First-principles data

formula, system, method, remark, result
a-InGaZnO (In:Ga:Zn = 2:2:1), "O atom (bonded to 2 Ga and 1 Zn; 2.92 Å from the defect) at interstitial H (charge +1; as a hydroxyl; nearest metals In at 2.6 Å, Ga at 2.6 Å, In at 2.7 Å, Ga at 2.7 Å and Ga at 3.0 Å)", LAK on r2SCAN geometries, such values missed their lab check; a learned potential made the glass, C_Q(¹⁷O) 5.60 MHz
a-InGaZnO (In:Ga:Zn = 1:3:2), "O atom (bonded to 3 Ga at 1.87 to 1.96 Å), defect-free, quenched sample 7", HSE06 on r2SCAN geometries, such values missed their lab check; a learned potential made the glass, C_Q(¹⁷O) 4.93 MHz
amorphous InGaZnO4 quenched at 3 K/ps, "O atom (bonded to 1 In, 2 Ga and 1 Zn; 2.77 Å from the defect) at an O vacancy holding one H (charge -1; as H on metal; the missing O was bonded to 3 In; nearest metals In at 1.6 Å, In at 2.1 Å, In at 2.2 Å, Ga at 2.9 Å and Ga at 3.5 Å)", LAK on r2SCAN geometries, "such values missed their lab check; a learned potential made the glass; metals trap two of the electrons, and in HSE06 such forms are almost never as stable as charge +1", C_Q(¹⁷O) 4.73 MHz
a-InGaZnO (In:Ga:Zn = 4:2:3), "O atom (bonded to 4 In; 2.87 Å from the defect) at an O vacancy holding one H (charge +1; as H on metal; the missing O was bonded to 2 In and 1 Zn; nearest metals In at 2.0 Å, Zn at 2.1 Å, In at 2.1 Å, Ga at 3.5 Å and In at 3.5 Å)", DFT-r2SCAN, such values missed their lab check; a learned potential made the glass, C_Q(¹⁷O) 2.45 MHz; quadrupole asymmetry parameter η 0.17
a-InGaZnO (In:Ga:Zn = 2:1:1), "O atom (bonded to 2 In, 1 Ga and 1 Zn at 1.87 to 2.26 Å), defect-free, quenched sample 3", r2SCAN with semicore states, such values missed their lab check; a learned potential made the glass, C_Q(¹⁷O) 2.28 MHz
a-InGaZnO (In:Ga:Zn = 1:1:2), "O atom (bonded to 2 In and 2 Zn; 2.96 Å from the defect) at an O vacancy holding one H (charge -1; as H on metal; the missing O was bonded to 1 In and 2 Zn; nearest metals Zn at 1.9 Å, Zn at 2.3 Å, Zn at 2.9 Å, In at 2.9 Å and Zn at 3.3 Å)", HSE06 on r2SCAN geometries, "such values missed their lab check; a learned potential made the glass; it may ionize in a larger cell; metals trap two of the electrons, and in HSE06 such forms are almost never as stable as charge +1; includes a lasting rearrangement of the glass", C_Q(¹⁷O) 2.42 MHz
amorphous In-Ga-Zn oxide (In:Ga:Zn = 2:1:2), "O atom (bonded to 1 In, 1 Ga and 2 Zn; 3.92 Å from the defect) at interstitial H (charge -1; as a hydroxyl; nearest metals Ga at 2.4 Å, Zn at 2.4 Å, Zn at 2.6 Å, Zn at 2.7 Å and Zn at 2.9 Å)", LAK on r2SCAN geometries, "such values missed their lab check; a learned potential made the glass; metals trap two of the electrons, and in HSE06 such forms are almost never as stable as charge +1; includes a lasting rearrangement of the glass", C_Q(¹⁷O) 1.97 MHz
amorphous In-Ga-Zn oxide (In:Ga:Zn = 3:1:1), "O atom (bonded to 1 In, 2 Ga and 1 Zn at 1.87 to 2.32 Å), defect-free, quenched sample 4", HSE06 on r2SCAN geometries, such values missed their lab check; a learned potential made the glass, C_Q(¹⁷O) -2.10 MHz
a-InGaZnO (In:Ga:Zn = 3:1:2), "O atom (bonded to 3 In and 1 Zn; to 2 In and 1 Zn without the defect; 2.89 Å from the defect) at an O vacancy (charge +2; the missing O was bonded to 1 In and 3 Zn; nearest metals Zn at 2.2 Å, In at 2.3 Å, Zn at 2.5 Å, Zn at 2.5 Å and Zn at 3.4 Å)", LAK on r2SCAN geometries, such values missed their lab check; a learned potential made the glass, C_Q(¹⁷O) 3.42 MHz
amorphous In-Ga-O with In:Ga = 1:1, "O atom (bonded to 3 In and 1 Ga at 2.03 to 2.29 Å), defect-free, quenched sample 1", LAK on r2SCAN geometries, such values missed their lab check; a learned potential made the glass, C_Q(¹⁷O) -1.63 MHz
amorphous In-Ga-Zn oxide (In:Ga:Zn = 1:1:4), "O atom (bonded to 4 Zn; 3.46 Å from the defect) at an O vacancy (charge +2; the missing O was bonded to 4 Zn; nearest metals Zn at 2.0 Å, Zn at 2.1 Å, Zn at 2.2 Å, Zn at 2.8 Å and Zn at 3.3 Å)", HSE06 on r2SCAN geometries, such values missed their lab check; a learned potential made the glass, C_Q(¹⁷O) -2.84 MHz
amorphous In-Ga-Zn oxide (In:Ga:Zn = 5:1:3), "O atom (bonded to 2 In and 2 Zn; 2.77 Å from the defect) at an O vacancy (charge +2; the missing O was bonded to 3 In and 1 Ga; nearest metals In at 2.3 Å, In at 2.3 Å, Ga at 2.5 Å, In at 2.6 Å and In at 3.4 Å)", DFT-r2SCAN, "such values missed their lab check; a learned potential made the glass; the sign means little, as η is near 1", C_Q(¹⁷O) 2.41 MHz; quadrupole asymmetry parameter η 0.90
a-InGaZnO (In:Ga:Zn = 1:2:1), "O atom (bonded to 1 In and 2 Ga; 3.63 Å from the defect) at an O vacancy (charge +2; the missing O was bonded to 1 In, 1 Ga and 1 Zn; nearest metals Zn at 2.1 Å, Ga at 2.7 Å, In at 2.9 Å, Zn at 3.4 Å and Ga at 3.5 Å)", DFT-r2SCAN, such values missed their lab check; a learned potential made the glass; includes a lasting rearrangement of the glass, C_Q(¹⁷O) 5.72 MHz; quadrupole asymmetry parameter η 0.61
amorphous In-Ga-O with In:Ga = 2:1, "O atom (bonded to 1 In and 2 Ga; 3.04 Å from the defect) at an O vacancy (charge +2; the missing O was bonded to 3 In and 1 Ga; nearest metals Ga at 2.1 Å, In at 2.4 Å, In at 2.6 Å, Ga at 3.2 Å and In at 3.3 Å)", HSE06 on r2SCAN geometries, such values missed their lab check; a learned potential made the glass, C_Q(¹⁷O) 4.06 MHz
a-InGaZnO (In:Ga:Zn = 1:3:6), "O atom (bonded to 1 Ga and 3 Zn at 1.88 to 2.16 Å), defect-free, quenched sample 2", DFT-r2SCAN, "such values missed their lab check; a learned potential made the glass; the sign means little, as η is near 1", C_Q(¹⁷O) -2.08 MHz; quadrupole asymmetry parameter η 0.94
amorphous In-Zn oxide (In:Zn = 2:1), "O atom (bonded to 3 In and 1 Zn at 1.98 to 2.12 Å), defect-free, quenched sample 1", r2SCAN with semicore states, such values missed their lab check; a learned potential made the glass, C_Q(¹⁷O) -1.53 MHz